Simulation summary

C17H16N4O2 (space group P-1) was studied in DFT-HSE06, where its theoretical band gap equals 4.9 eV.

Within r2SCAN+rVV10, C16H8F4I2N4 (space group P-1) is found to have a shear modulus of 7.7 GPa, a Young's modulus of 19.9 GPa, a Poisson ratio of 0.29, a density of 2.36 g/cm³, a hydrostatic bulk modulus of 11.9 GPa and a universal anisotropy index of 12.

Within r2SCAN+U+rVV10 shifted to the HSE06 gap, MoF4 (space group Fmmm) is found to have a refractive index at long wavelengths of 1.73, an electronic permittivity of 3.01, a refractive index at 589 nm of 1.78, a birefringence at long wavelengths of 0.197, a birefringence at 589 nm of 0.199 and an onset of direct absorption at 1 per μm of 3.36 eV.

Within DFT-r2SCAN, Sn3Pd4La2 (space group Cmce) is found to have a field gradient Vzz (La) of -7.13 ×10²¹ V/m², a field gradient's asymmetry (La) of 0.89, a quadrupole coupling size (La) of 35.5 MHz and a highest NQR line (La) of 6.97 MHz.

Within DFT-r2SCAN, InNiZr (space group P-62m) is found to have a unscreened plasma energy of free electrons of 2.56 eV, a least unscreened plasma energy over polarisations of 0.70 eV, a lowest plasmon of 14.21 eV, a sunlight absorbed by an opaque piece of 44 %, a daylight through a 10 nm film of 17 % and a width of hyperbolic range of 0.29 eV.

YCo4Ga (space group F-43m) was studied in DFT-r2SCAN, where its field gradient Vzz (Y) equals 0.00 ×10²¹ V/m², its field gradient Vzz (Co) equals -3.20 ×10²¹ V/m², its field gradient's asymmetry (Co) equals 0.00, its quadrupole coupling size (Co) equals 32.5 MHz, its highest NQR line (Co) equals 6.96 MHz and its field gradient Vzz (Ga) equals 0.00 ×10²¹ V/m².

Cu5Pt5La2 (space group Pmmm) was studied in DFT-r2SCAN (remark: metallic, and in good metals electrons carry most of the heat), where its bulk over shear modulus equals 2.41, its longitudinal sound speed equals 4.37 km/s, its transverse sound speed equals 2.26 km/s, its mean sound speed equals 2.53 km/s, its Debye temperature equals 293 K and its minimum lattice thermal conductivity equals 0.75 W/(m K).

Within DFT-r2SCAN, OsBa3N3 (space group P6_3/m) is found to have a mean electron mass of 1.50 electron masses.